DFT results

the aqueous reaction S(O)2(OH)(OOH) + GeH(OH)2(SiH3) → H2SO4 + GeH(OH)2(OSiH3), undissociated molecules at 1 mol/L in pure water, no explicit solvent
functional: PBE0-D3(BJ)/SMD//B3LYP-D4
remark: checked against only a few measurements
ΔG_rxn at 25 °C: -456.7 kJ/mol

amorphous In-Ga oxide (In:Ga = 3:1), O atom (bonded to 1 In and 2 Ga; to 2 In and 2 Ga without the defect; 2.60 Å from the defect) at an O vacancy (charge +2; the missing O was bonded to 3 In and 1 Ga; nearest metals In at 2.1 Å, In at 2.2 Å, In at 2.6 Å, Ga at 2.6 Å and In at 3.6 Å)
functional: r²SCAN
remark: not checked against measurements; a learned potential made the glass; without the cell's charged background, about 0.2 eV higher per unit of positive charge; with the core hole its sign may differ
O 1s binding energy shift without final-state effects, relative to the O average in the defect-free film: 0.06 eV
O 1s binding energy shift in the initial-state approximation, relative to the same atom without the defect: 0.17 eV

non-crystalline In-Zn oxide of metal composition In:Zn = 1:2, O atom (neighbours Zn at 1.99 Å (which has 4 O), In at 2.08 Å (5 O), In at 2.14 Å (5 O); 2.47 Å from the defect) at an O vacancy holding one H (charge -1; as H on metal; the missing O was bonded to 2 In and 2 Zn; nearest metals In at 1.9 Å, Zn at 2.1 Å, Zn at 2.1 Å, In at 2.2 Å and Zn at 3.5 Å)
functional: r²SCAN
remark: not checked against measurements; a learned potential made the glass; it may ionize in a larger cell; metals trap two of the electrons, and in HSE06 such forms are almost never as stable as charge +1; without the cell's charged background, about 0.2 eV higher per unit of positive charge; with the core hole its sign may differ
O 1s binding energy shift without final-state effects, relative to the O average in the defect-free film: -0.38 eV
O 1s binding energy shift in the initial-state approximation, relative to the same atom without the defect: 0.24 eV

non-crystalline In-Zn oxide of metal composition In:Zn = 1:5, O atom (neighbours Zn at 1.94 Å (which has 3 O), Zn at 2.00 Å (4 O), Zn at 2.00 Å (4 O), Zn at 2.09 Å (4 O); 2.35 Å from the defect) at an O vacancy (charge +2; the missing O was bonded to 4 Zn; nearest metals Zn at 2.0 Å, Zn at 2.4 Å, Zn at 2.4 Å, Zn at 2.5 Å and Zn at 3.2 Å), convolved with a 1 eV broadening function, energies calibrated on the observed peak of ZnO
functional: LAK with a full core hole on r²SCAN geometries
remark: such values missed their lab check; a learned potential made the glass; includes a lasting rearrangement of the glass
O K-edge XANES onset energy at σ = 0.25 Mb: 531.69 eV
intensity-weighted mean energy of the O K-edge absorption (528–548 eV): 538.46 eV
E_peak (O K-edge XAS, peak 1 of 3): 534.5 eV
energy of the 2nd of 3 peaks in the O K-edge XANES: 537.9 eV
energy of the 3rd of 3 absorption maxima at the oxygen K edge: 545.4 eV

4H-SiC (space group P63mc), Au on Si's site, 4H polytype, charge -2, spin 1/2, on the hexagonal site of Si, about Cs symmetry, nucleus: C with 4 Si at 1.87 to 1.90 Å, 4.79 Å from the atom with the most spin, mean of 4 alike
functional: HSE06
smallest-magnitude principal component of the carbon-13 HFC tensor: 3.48 MHz
intermediate-magnitude principal value of the ¹³C hyperfine tensor: 3.68 MHz
principal ¹³C hyperfine coupling constant of largest magnitude: 7.12 MHz
core-polarization contribution to the ¹³C isotropic hyperfine coupling constant: -1.06 MHz

beta-Si3N4 (0001) (clean surface), surface Si atom (bonded to 3 N, and to C of the adsorbate; 0.2 Å below the adsorbate-free surface's top heavy atom) beside intact adsorbed Ru(EtCp)2, surface concentration Γ = 0.67 nm⁻²
functional: PBEsol ΔSCF on r²SCAN+rVV10 geometries
remark: its lab check passed, but had no case like this; the surface is metastable, as it has a lower form; partly dissociated, with a bond stretched by over 18%
Si 2p3/2 binding energy (referenced to the vacuum level of the adsorbate-free surface, calibrated to one measured line): 106.03 eV
ΔBE(Si 2p3/2) vs. the substrate peak: -0.70 eV

RP-phase Sr5Ti4O13 with 2 of its Ti exchanged for Al and 1 O removed, per 2 formula units, lowest-energy ordering found, zero-stress cell, space group C2, in-plane axes of the ideal RP cell labeled a ≤ b, single domain at 0 K under fixed strain
functional: LDA
remark: the same calculation in r2SCAN+rVV10 missed its lab check
mean static dielectric constant ε_0: 63.2
static dielectric constant along a: 79.5
static ε_r along b: 80.6
static permittivity ε_c: 29.4

zircon-type HfSiO4, nearest-neighbor V_O–Ti_Hf pair, charge -1, spin 1/2, about Cs symmetry, nucleus: O with 1 Si at 1.61 Å, 1 Ti at 2.13 Å and 1 Hf at 2.20 Å, 2.13 Å from the atom with the most spin, mean of 2 alike
functional: PBEsol on HSE06 geometries
isotropic hyperfine parameter a for ¹⁷O: 7.00 MHz
electron–nuclear dipolar coupling constant T for ¹⁷O (A∥ = A_iso + 2T): -1.97 MHz
spin density integrated over the atom's Voronoi cell: 0.023 electrons

diffusion of the pair of substitutional Sb and a vacancy on Si sites along the (211) twin boundary in C11b WSi2
functional: PBEsol
remark: not checked against measurements
migration barrier along [1-20]: 2.40 eV
migration barrier along [21-5]: 2.40 eV
excess migration barrier over bulk for the easiest direction: 1.35 eV

Si substituting for C close to the interface between SiO2 and 4H-SiC(1-100), 2.1 Å into the 4H-SiC from interface 2, at a site bonded to 4 Si, Fermi level at the VBM of 4H-SiC, against Si and graphite
functional: HISS
remark: one site in one model; not checked against measurements
E_f (q = +1): 4.00 eV
E_f (q = 0): 4.54 eV

amorphous In-Ga-Zn oxide (In:Ga:Zn = 1:3:6), O atom (bonded to 2 Ga and 1 Zn at 1.83 to 1.96 Å), defect-free, quenched sample 6
functional: LAK on r²SCAN geometries
remark: such values missed their lab check; a learned potential made the glass
¹⁷O QCC (C_Q): 4.76 MHz

V_O–2H complex near the interface of a-ZrO2 on a-Al2O3, distance from interface 1 into the amorphous Al2O3: 0.1 Å
functional: HISS
remark: one site in one model; the passivant doesn't stay bonded at the defect; includes a wider rearrangement of the stack; the same calculation in HSE06 missed its lab check
(+4/+2) charge transition level above the a-ZrO2 VBM: 3.76 eV